At the PBEsol level, the (11-20) surface plane of hexagonal TaHfB4 (P6/mmm) (7.8-Å-thick slab) shows an electronic DOS in a window of about ±0.2 eV centered on the Fermi energy of 0.214 states/eV per atom. At the r²SCAN+SOC level, hexagonal InZr4GeN2 (P-6m2) shows an electronic DOS in a window of about ±0.2 eV centered on the Fermi energy of 0.421 states/eV per atom. According to r2SCAN, a slab cut parallel to the (001) plane of Nb3Ti3Zr (film thickness ~15 Å, plane indexed on the ordered lattice, Ta replacing the outermost Zr atoms) has an electronic DOS in a window of about ±0.2 eV centered on the Fermi energy of 1.235 states/eV per atom. According to HSE06, the (100) surface of AgSO4 (I-4) (8.8 Å film) has an electronic DOS in a window of about ±0.2 eV centered on the Fermi energy of 0.368 states/eV per atom. At the LDA level, tetragonal GaLa3O (P4/mmm) shows an electronic DOS in a window of about ±0.2 eV centered on the Fermi energy of 0.974 states/eV per atom. At the TASK level, the (1 0 0) surface plane of tetragonal GaNi2Pt (I-4m2) (7.5-Å-thick slab) shows an electronic DOS in a window of about ±0.2 eV centered on the Fermi energy of 1.159 states/eV per atom. At the optB88-vdW level, Pd5Ag (P4/mmm) shows an electronic DOS in a window of about ±0.2 eV centered on the Fermi energy of 1.694 states/eV per atom. At the r2SCAN level, the (11-20) surface plane of trigonal Sn2Zr4CN (P-3m1) (5.0-Å-thick slab) shows an electronic DOS in a window of about ±0.2 eV centered on the Fermi energy of 0.618 states/eV per atom.